According to transition-state theory on HSE06-D3(BJ)//r²SCAN+rVV10, the reaction O-H* + Ru(PhEt)(Et-chd) → O-Ru(Et-chd)(PhEt·H)* (Ru(PhEt)(Et-chd) = (1-ethyl-1,4-cyclohexadiene)(ethylbenzene)ruthenium) on amorphous HfO2 with 6.7 OH per nm² (1.19 nm² cell, gas at 10 Pa) (remark: r2SCAN+rVV10 missed its lab check on sticking probabilities; a lower path may exist; crowded by its periodic images; one patch of a glass that a learned potential made; the product can fall back, so it assumes a further step that takes 1 s; with estimated vibrations) has a common logarithm of the net per-site reaction rate in s⁻¹ at 150 °C, competition from other reactions ignored of -15.0, a common logarithm of the net per-site reaction rate in s⁻¹ at 250 °C, competition from other reactions ignored of -12.7, a common logarithm of the net per-site reaction rate in s⁻¹ at 350 °C, competition from other reactions ignored of -13.1 and a common logarithm of the net per-site reaction rate in s⁻¹ at 450 °C, competition from other reactions ignored of -13.5.
At the r²SCAN+rVV10//rev-vdW-DF2 level, the reaction Ti(N(CH3)2)3(Cp)* → Ti(N(CH3)2)2(Cp)* + N(CH3)2* on Al-terminated Al3Ti(110) (remark: this method puts whole depositions too far uphill; may include the slab's own magnetism) shows an energy change of the surface reaction, each species adsorbed on its own of -1.67 eV.
At the r²SCAN + T-matrix and Boltzmann transport level, the Ni interstitial in zinc-blende SiC (neutral defects, 1 × 10²⁰ cm⁻³, 300 K, RTA) (remark: this method missed its lab check; may not be converged in the phonon mesh) shows an upper cutoff frequency for 50% of the cumulative phonon thermal conductivity of 2.7 THz and a phonon mean free path at 50% cumulative thermal conductivity of 930 nm.
According to DD-PBE0 + transition-state theory with r²SCAN prefactors, amorphous indium gallium zinc oxide (In:Ga:Zn = 4:1:1 in atomic ratio) with interstitial hydrogen (site-averaged value) (remark: a learned potential made the glass; not checked against measurements) has a log10 k_hop(100 °C) in s⁻¹, minimum-Ea H⁺ transfer to a neighbouring O, defect charge +1 of 6.5, a log10 k_hop(250 °C) in s⁻¹, minimum-Ea H⁺ transfer to a neighbouring O, defect charge +1 of 8.4 and a log10 k_hop(400 °C) in s⁻¹, minimum-Ea H⁺ transfer to a neighbouring O, defect charge +1 of 9.4.
At the ωB97M-V//ωB97X-D3(BJ) level, the gas-phase dissociative ionization e⁻ + GeMe(CF3) → GeMe⁺ + CF3 + 2 e⁻ (remark: not checked against measurements) shows a thermodynamic threshold energy at 0 K of 9.75 eV.
According to r²SCAN+rVV10, the ligand transfer F* + AlCl3 → Cl* + AlFCl2, which hands Cl to a top Zr atom (originally bonded to 6 F) on β-ZrF4(100) (1.54 nm² cell) has a product-state length of the new Cl-Zr bond of 2.32 Å.
At the r²SCAN+rVV10 level, wurtzite GaN alloyed with Sc at 41.7% of the cation sites ((0001) film, 0% biaxial strain, one Ga28Sc20N48 SQS) shows an average Bader charge of Ga of 1.64 e, an average Bader charge of Sc of 1.89 e and an average Bader charge of N of -1.74 e.
According to r²SCAN, tin at the commensurate interface between Cu(111) and the Ta-terminated (0001) surface of trigonal Ta2N (most compressed Cu site, solute density 1/0.72 nm⁻², coincidence cell 13:9, twist 13.9°, ε(Ta2N) = -1.2%, -1.2%) (remark: not checked against measurements; an idealized interface, with no sites tried inside the Ta2N) has a segregation energy relative to a substitutional site in bulk Cu (negative = favorable segregation) of 0.63 eV.